Computed values

| Formula | Symmetry | Method | Result |
|---|---|---|---|
| rubidium tetraperoxomolybdate(VI) (Rb2Mo(O2)4) | #14 | r2SCAN | mean Bader charge (Rb) 0.91 e; mean Bader charge (Mo) 2.74 e; mean Bader charge (O) -0.57 e |
| AmO6Pa2 | #164 | r2SCAN | mean Bader charge (Pa) 2.87 e; mean Bader charge (Am) 2.02 e; mean Bader charge (O) -1.29 e |
| AlRuY4 | #15 | r2SCAN | mean Bader charge (Y) 1.19 e; mean Bader charge (Ru) -2.48 e; mean Bader charge (Al) -2.27 e |
| YAg5Al7 | Imm2 | r2SCAN | mean Bader charge (Y) 1.59 e; mean Bader charge (Ag) -1.24 e; mean Bader charge (Al) 0.66 e |
| Ta5W2 | #166 | r2SCAN | mean Bader charge (Ta) 0.35 e; mean Bader charge (W) -0.88 e |
| CaRhO3 | P21/m | r2SCAN | mean Bader charge (Ca) 1.59 e; mean Bader charge (Rh) 1.57 e; mean Bader charge (O) -1.05 e |
| BiK3Pu2S6 | #12 | r2SCAN+rVV10 | mean Bader charge (K) 0.80 e; mean Bader charge (Bi) 1.38 e; mean Bader charge (Pu) 1.82 e; mean Bader charge (S) -1.24 e |
| MnO5Ta | #62 | r2SCAN+U | mean Bader charge (Mn) 2.08 e; mean Bader charge (Ta) 3.08 e; mean Bader charge (O) -1.03 e |
| Cl5LiNaPu | #15 | r2SCAN+U | mean Bader charge (Na) 0.91 e; mean Bader charge (Li) 0.90 e; mean Bader charge (Pu) 2.08 e; mean Bader charge (Cl) -0.78 e |
| InZnZr | #12 | r2SCAN | mean Bader charge (Zr) 1.29 e; mean Bader charge (Zn) -0.74 e; mean Bader charge (In) -0.55 e |
| TeY4Zn | #62 | r2SCAN | mean Bader charge (Y) 1.02 e; mean Bader charge (Zn) -2.24 e; mean Bader charge (Te) -1.83 e |
| C26H24Cd2N6O14 | #2 | r2SCAN+rVV10 | mean Bader charge (N) -0.76 e; mean Bader charge (H) 0.18 e; mean Bader charge (Cd) 1.37 e; mean Bader charge (C) 0.46 e; mean Bader charge (O) -1.03 e |